First-principles data

- In2 P1 Sb1 (P3m1), +1.5% uniaxial strain along [0001]: DFT (LDA) energy relative to the unstrained cell 1.966 meV/atom, uniaxial stress, positive in tension 1.440 GPa
- Cd1 F8 Mg3 (Cmmm), +4.5% uniaxial strain along [100], other dimensions held: DFT-PBEsol energy relative to the unstrained cell 12.44 meV/atom, uniaxial stress, positive in tension 7.036 GPa
- Ba1 Ca1 O6 Zr2 (Imm2), +4.5% shear strain between [001] and [010]: PET-OMat-S+D3(BJ) (machine-learned potential) energy relative to the unstrained cell 7.180 meV/atom, shear stress 3.632 GPa
- Ba4 Cl1 F1 P2 (C2/m), -0.5% biaxial strain in the (010) plane: PET-MAD-S 1.6 (machine-learned potential) energy relative to the unstrained cell 0.293 meV/atom, mean in-plane stress, positive in tension -0.284 GPa
- Cd1 S2 Zn1 (P-4m2), -4.5% biaxial strain in the (001) plane: PET-MAD-S 1.6 (machine-learned potential) energy relative to the unstrained cell 19.67 meV/atom, mean in-plane stress, positive in tension -3.340 GPa
- Mg3 O8 Zn5 (P3m1), +3% shear strain between [11-20] and [0001]: PET-OMat-S (machine-learned potential) energy relative to the unstrained cell 1.558 meV/atom, shear stress 1.322 GPa
- SnGeSi2O8 (C2), +3.6% biaxial strain in the (001) plane, other dimensions held: MACE-MPA-0 (machine-learned potential) energy relative to the unstrained cell 7.027 meV/atom, mean in-plane stress, positive in tension 1.791 GPa
- Mo1 S2 Se2 W1 (P-6m2), +3.6% biaxial strain in the (0001) plane: MACE-MPA-0+D3(BJ) (machine-learned potential) energy relative to the unstrained cell 39.14 meV/atom, mean in-plane stress, positive in tension 8.294 GPa
- C2 Hf1 Si1 (P3m1), +2% uniaxial strain along [0001]: MACE-MPA-0 (machine-learned potential) (remark: doubtful: it relaxed to a cell whose proportions differ from the given one's by over 8%) energy relative to the unstrained cell 1.325 meV/atom, uniaxial stress, positive in tension 1.414 GPa
- LaTiAl4 (P6/mmm), +1.5% uniaxial strain along [11-20]: PET-MAD-S 1.6 (machine-learned potential) energy relative to the unstrained cell 1.444 meV/atom, uniaxial stress, positive in tension 1.512 GPa
- Hf1 S1 Te1, 2D slab, +1% biaxial strain in its plane: DFT-PBE energy relative to the unstrained cell 1.684 meV/atom, mean in-plane stress, positive in tension 0.679 N/m
- Cd3 S1 Se1 Te1 (P3m1), +1.5% biaxial strain in the (0001) plane: DFT-PBEsol energy relative to the unstrained cell 2.887 meV/atom, mean in-plane stress, positive in tension 1.185 GPa
- Cd1 O3 Zn2 (Cm), +2.25% shear strain between [100] and [010]: DFT-PBEsol energy relative to the unstrained cell 0.555 meV/atom, shear stress 0.595 GPa
- wolframite-type MgWO4 (P2/c), -1% biaxial strain in the (010) plane: DFT-r2SCAN energy relative to the unstrained cell 2.203 meV/atom, mean in-plane stress, positive in tension -2.954 GPa
- Bi2Te2Se (R-3m), -3% biaxial strain in the (0001) plane: GFN1-xTB (tight binding) energy relative to the unstrained cell 8.266 meV/atom, mean in-plane stress, positive in tension -1.564 GPa
- Al1 Ga1 P1 Sb1 (R3m), +1.5% biaxial strain in the (10-10) plane: DFT-PBEsol energy relative to the unstrained cell 4.531 meV/atom, mean in-plane stress, positive in tension 1.958 GPa
- L11 CoPt (R-3m), -4.5% uniaxial strain along [0001]: DFT-PBEsol (remark: doubtful) energy relative to the unstrained cell 33.82 meV/atom
- Co4 Nb3 Ti1 (P4/mmm), -1% biaxial strain in the (001) plane: MACE-MPA-0 (machine-learned potential) (remark: doubtful: it relaxed to a cell whose proportions differ from the given one's by over 8%) energy relative to the unstrained cell 2.251 meV/atom, mean in-plane stress, positive in tension -2.397 GPa
- Na2Be2O3 (P21/c), +1.12% shear strain between [001] and [010]: DFT-r2SCAN energy relative to the unstrained cell 0.311 meV/atom, shear stress 0.997 GPa
- SnSi4C5 (P3m1), +2% uniaxial strain along [0001]: DFT-PBEsol energy relative to the unstrained cell 6.499 meV/atom, uniaxial stress, positive in tension 9.126 GPa
- CuBiOTe (P4/nmm), -1% biaxial strain in the (100) plane: DFT-r2SCAN energy relative to the unstrained cell 1.808 meV/atom, mean in-plane stress, positive in tension -1.381 GPa
- Hf3ZrO8 (P-42m), -3.6% biaxial strain in the (001) plane, other dimensions held: PET-MAD-S 1.6+D3(BJ) (machine-learned potential) energy relative to the unstrained cell 61.02 meV/atom, mean in-plane stress, positive in tension -26.53 GPa
- Ag1 As1 Cl1 In1 (P3m1), +1% biaxial strain in the (0001) plane: r²SCAN+rVV10 energy relative to the unstrained cell 1.293 meV/atom, mean in-plane stress, positive in tension 0.804 GPa
- β-SnSe (Cmcm), -0.8% biaxial strain in the (010) plane: rev-vdW-DF2 energy relative to the unstrained cell 1.383 meV/atom, mean in-plane stress, positive in tension -1.010 GPa